In₄Al₃N₆As (No. 160)
functional: PET-OMAD-S (machine-learned potential)
lowest optical phonon at the zone centre (negative if imaginary): 36.52 cm⁻¹

Sr₃VPO₈ (No. 160)
functional: SOGGA
lowest optical phonon at the zone centre (negative if imaginary): -62.87 cm⁻¹

LaAuOS (No. 67)
functional: r²SCAN
lowest optical phonon at the zone centre (negative if imaginary): 40.84 cm⁻¹
mean lattice thermal conductivity at 300 K: 4.083 W/(m K)
mean lattice thermal conductivity at 300 K with a single isotope of each element: 4.087 W/(m K)

Ba2SrSO6 (Fm-3m)
functional: HSE
lowest optical phonon at the zone centre (negative if imaginary): 114.0 cm⁻¹

Cu₂ZnGeSe₂Te₂ (No. 42)
functional: PET-MAD-S 1.6 (machine-learned potential)
lowest optical phonon at the zone centre (negative if imaginary): 58.50 cm⁻¹
mean lattice thermal conductivity at 300 K: 6.609 W/(m K)
mean lattice thermal conductivity at 300 K with a single isotope of each element: 6.747 W/(m K)

TaIrSi (F-43m), -4.5% uniaxial strain along [111]
functional: r²SCAN
lowest optical phonon at the zone centre (negative if imaginary): 201.4 cm⁻¹

Y2PdTe (R3m)
functional: PET-OMat-S (machine-learned potential)
lowest optical phonon at the zone centre (negative if imaginary): 88.68 cm⁻¹

ordered Si₀.₅Sn₀.₅ (No. 186), biaxial ε∥ = -1%, (0001) plane
functional: r²SCAN
lowest optical phonon at the zone centre (negative if imaginary): 37.35 cm⁻¹

Ga₄P₃Bi (No. 160)
functional: GGA-PBEsol
lowest optical phonon at the zone centre (negative if imaginary): 30.07 cm⁻¹

Pd₃NaAg₂O₆ (No. 10)
functional: SevenNet-0 (machine-learned potential)
lowest optical phonon at the zone centre (negative if imaginary): 65.70 cm⁻¹

Ge₄C (No. 160), biaxial ε∥ = +3%, (0001) plane
functional: GGA-PBEsol
lowest optical phonon at the zone centre (negative if imaginary): 49.40 cm⁻¹

BaSr₄N₂Te₂ (No. 12)
functional: MACE-MPA-0 (machine-learned potential)
lowest optical phonon at the zone centre (negative if imaginary): 48.15 cm⁻¹

InAl₃P₂Sb₂ (No. 160), biaxial ε∥ = +1%, (0001) plane
functional: r²SCAN
lowest optical phonon at the zone centre (negative if imaginary): 45.35 cm⁻¹

TiSeTe (No. 12), in the unit cell of HfSeTe
functional: r²SCAN+rVV10
lowest optical phonon at the zone centre (negative if imaginary): 73.41 cm⁻¹

L12 PdCu₃ (No. 221)
functional: GGA-PBEsol
lowest optical phonon at the zone centre (negative if imaginary): 152.2 cm⁻¹

MgCdTeS (No. 6)
functional: HSE
lowest optical phonon at the zone centre (negative if imaginary): 28.87 cm⁻¹

BaSrCa2Ge2 (Pmn21)
functional: HSE
lowest optical phonon at the zone centre (negative if imaginary): 58.40 cm⁻¹

Rh₂AgZn₃ (No. 65)
functional: HSE
lowest optical phonon at the zone centre (negative if imaginary): 85.50 cm⁻¹

TiV₂C₂ (No. 166)
functional: PET-OMAD-S (machine-learned potential)
lowest optical phonon at the zone centre (negative if imaginary): 162.5 cm⁻¹

silicon(IV) oxide (SiO₂) (No. 33)
functional: r²SCAN
lowest optical phonon at the zone centre (negative if imaginary): 101.5 cm⁻¹

HgTe (F-43m), -3% biaxial strain in the (001) plane
functional: BEEF-vdW
lowest optical phonon at the zone centre (negative if imaginary): 93.24 cm⁻¹

TaMo7 (Cmmm)
functional: EAM (force field)
lowest optical phonon at the zone centre (negative if imaginary): 129.5 cm⁻¹

AlInWO₆ (No. 149), (101̄0) biaxial strain, ε∥ = +2%, ε⊥ = 0
functional: r²SCAN
lowest optical phonon at the zone centre (negative if imaginary): 116.1 cm⁻¹
mean electronic relative permittivity: 5.340
long-wavelength refractive index (mean over directions): 2.311

MoTiCN (No. 160), under 7.5 GPa pressure
functional: PET-OMat-S (machine-learned potential)
lowest optical phonon at the zone centre (negative if imaginary): 157.2 cm⁻¹

vanadium monoboride (VB) (No. 62)
functional: PET-OMat-S (machine-learned potential)
lowest optical phonon at the zone centre (negative if imaginary): 271.4 cm⁻¹

GeTiO₄ (No. 65)
functional: vdW-DF
lowest optical phonon at the zone centre (negative if imaginary): 50.25 cm⁻¹

NbNiB (No. 189)
functional: GGA-PBEsol
lowest optical phonon at the zone centre (negative if imaginary): 160.5 cm⁻¹

V₃W₅ (No. 229)
functional: HSE12
lowest optical phonon at the zone centre (negative if imaginary): 156.3 cm⁻¹

Heusler ScCu₂In, (001) biaxial strain, ε∥ = +2%, ε⊥ = 0
functional: HSE
lowest optical phonon at the zone centre (negative if imaginary): 106.2 cm⁻¹

MgRhPdZn (No. 216)
functional: GGA-PBEsol
lowest optical phonon at the zone centre (negative if imaginary): 161.0 cm⁻¹
electron-phonon coupling constant λ: 0.110
electrons' mean free path at 300 K: 32.99 nm

MgAs₂ (No. 98), shear strain of +5.4% between the [110] and [001] directions
functional: r²SCAN
lowest optical phonon at the zone centre (negative if imaginary): 83.95 cm⁻¹
mean lattice thermal conductivity at 300 K: 6.481 W/(m K)
lattice thermal conductivity across the c axis at 300 K: 5.597 W/(m K)
lattice thermal conductivity along the c axis at 300 K: 8.249 W/(m K)
mean lattice thermal conductivity at 300 K with a single isotope of each element: 6.538 W/(m K)

Ba₃MoO₆ (No. 12), biaxial ε∥ = +1.5%, (001) plane
functional: r²SCAN
lowest optical phonon at the zone centre (negative if imaginary): 52.71 cm⁻¹
mean electronic relative permittivity: 4.453
long-wavelength refractive index (mean over directions): 2.110